Within GFN1-xTB (tight binding), VN (space group P63/mmc) is found to have an energy difference ΔE vs. the rock salt (B1) structure of 118.2 meV per atom.

BaO (space group P63/mmc) was studied in TPSS (remark: doubtful: it includes the strain energy of another functional's geometry), where its energy difference ΔE vs. the rock salt (B1) structure equals 16.90 meV per atom.

germanium selenide (space group #194) was studied in MACE-MPA-0 (machine-learned potential) (remark: doubtful: it includes the strain energy of another functional's geometry), where its energy difference ΔE vs. the rock salt (B1) structure equals 29.35 meV per atom.

Within MS2, cesium chloride (space group #216) is found to have an energy difference ΔE vs. the rock salt (B1) structure of 105.0 meV per atom.

Within DFT (PBE), rock-salt silver chloride (P21/m before relaxation) is found to have an energy difference ΔE vs. the rock salt (B1) structure of -0.01 meV per atom.

Within DFT-LDA, RbF (space group Pm-3m) is found to have an energy difference ΔE vs. the rock salt (B1) structure of 46.50 meV per atom.

Within CHGNet 0.3.0 (machine-learned potential), iron(II) oxide (space group #225) (I4/mmm before relaxation) is found to have an energy difference ΔE vs. the rock salt (B1) structure of 0.00 meV per atom.

ScN (space group P63/mmc) was studied in DFT (PBEsol), where its energy difference ΔE vs. the rock salt (B1) structure equals 350.3 meV per atom.

Within DFT (PBEsol), γ-germanium telluride (space group #62) is found to have an energy difference ΔE vs. the rock salt (B1) structure of 57.81 meV per atom.

Within optB88-vdW, orthorhombic germanium monosulfide is found to have an energy difference ΔE vs. the rock salt (B1) structure of -53.45 meV per atom.

Within PET-MAD-S 1.6 (machine-learned potential), PbSe (space group Cmcm) (remark: doubtful: it includes the strain energy of another functional's geometry) is found to have an energy difference ΔE vs. the rock salt (B1) structure of 39.97 meV per atom.

BaS (space group Pm-3m) was studied in DFT (PBE), where its energy difference ΔE vs. the rock salt (B1) structure equals 218.1 meV per atom.

aluminum antimonide (space group #216) was studied in DFT (PBE), where its energy difference ΔE vs. the rock salt (B1) structure equals -215.9 meV per atom.

AsTe (space group #194) (NiAs-type starting geometry) was studied in DFT (r2SCAN) (remark: doubtful), where its energy difference ΔE vs. the rock salt (B1) structure equals 113.3 meV per atom.

Within DFT (PBE), B2 lithium chloride is found to have an energy difference ΔE vs. the rock salt (B1) structure of 282.4 meV per atom.

Within DFT (PBEsol), rubidium bromide (space group #216) is found to have an energy difference ΔE vs. the rock salt (B1) structure of 112.5 meV per atom.

Within DFT (r2SCAN), wurtzite MgO (space group P63mc) (remark: doubtful: it includes the strain energy of another functional's geometry) is found to have an energy difference ΔE vs. the rock salt (B1) structure of 117.9 meV per atom.

Within PET-OMat-S (machine-learned potential), lutetium monotelluride (space group #194) is found to have an energy difference ΔE vs. the rock salt (B1) structure of -55.41 meV per atom.

zinc-blende magnesium selenide was studied in rSCAN, where its energy difference ΔE vs. the rock salt (B1) structure equals -14.81 meV per atom.

Within DFT (PBEsol), wurtzite LiF (space group P63mc) is found to have an energy difference ΔE vs. the rock salt (B1) structure of 23.67 meV per atom.

δ′-niobium nitride (space group #194) was studied in DFT (PBEsol) (remark: doubtful: it includes the strain energy of another functional's geometry), where its energy difference ΔE vs. the rock salt (B1) structure equals -153.6 meV per atom.